r2SCAN+rVV10 predicts that InAl4Sb5 [Imm2] has a computed Kane energy EP of the lowest direct interband transition of 0.08 eV and a computed optical absorption edge minus bandgap of 0.42 eV.
r2SCAN+rVV10 gives K2 Na1 O4 P1 [I-4] (gap: HSE06, wavelength: 589, thickness: 500) a computed Kane energy EP of the lowest direct interband transition of 0.02 eV.
r2SCAN+D4 predicts that 1T-Lu2CCl2 [P-3m1] has a computed Kane energy EP of the lowest direct interband transition of 1.46 eV and a computed optical absorption edge minus bandgap of 0.16 eV.
r2SCAN+rVV10 predicts that Ag2TiOF4 [Pnma] has a computed Kane energy EP of the lowest direct interband transition of 0.26 eV.
r2SCAN gives Mg3ZnO4 [I4/mmm] (gap: HSE06, wavelength: 589, thickness: 500) a computed Kane energy EP of the lowest direct interband transition of 10.41 eV.
r2SCAN predicts that B2 Li2 S5 [Cmcm] has a computed Kane energy EP of the lowest direct interband transition of 0.00 eV.
r2SCAN gives NbOBr2 [P-1] (gap: HSE06, wavelength: 589, thickness: 500) a computed Kane energy EP of the lowest direct interband transition of 0.07 eV.
r2SCAN+rVV10 gives In1 Si1 Te3 [R-3] (gap: HSE06, wavelength: 589, thickness: 50) a computed Kane energy EP of the lowest direct interband transition of 0.11 eV.